| Formula | Symmetry | Case | Theory | Remark | Result |
|---|---|---|---|---|---|
| Cu on Zr's site in free-standing monolayer 1T-ZrS2 | - | - | rev-vdW-DF2 | not checked against measurements | formation energy when neutral (from fcc Cu and hcp Zr) 6.34 eV |
| OH-terminated amorphous SiO$_{2}$ (4.1 OH/nm²) | - | reaction O-H* + SiMe3Cl → O-SiMe2Cl* + CH4 (first ligand exchange), 1.45 nm² cell | r2SCAN+rVV10 | one patch of a glass that a learned potential made | ZPE(TS) − ZPE(adsorbed state) -0.07 eV; ZPE correction to the apparent activation barrier, measured from the separated reactants -0.05 eV; ZPE contribution to the adsorption energy of the precursor state before reaction 0.02 eV; change in zero-point energy from the separated reactants to the separated products -0.01 eV |
| IGZO | R3m, no. 160 | interstitial Cr | r²SCAN | a lower state may be missing; the guest may have taken a host atom's site | number of unpaired electrons in the +5 charge state 1; number of unpaired electrons in the +4 charge state 2; Cr local moment for q = +5 (PAW sphere) 1.01 μB; Cr local moment for q = +4 (PAW sphere) 1.84 μB |
| Ti(CH$_{3}$)$_{2}$* + H* → Ti(CH$_{3}$)* + CH$_{4}$* on Al-terminated Al$_{3}$Ti(110) | - | - | harmonic transition-state theory on r2SCAN+rVV10//rev-vdW-DF2 | the same calculation in rev-vdW-DF2 missed its lab check on barriers; the saddle is only one stage's, and another may be higher; a lower minimum lies just before the saddle; DFT didn't follow the whole path | log10(k$_{f}$/s⁻¹) at 200 °C, per site at unit coverages 4.8; log10(k$_{f}$/s⁻¹) at 300 °C, per site at unit coverages 6.4; log10(k$_{f}$/s⁻¹) at 400 °C, per site at unit coverages 7.5 |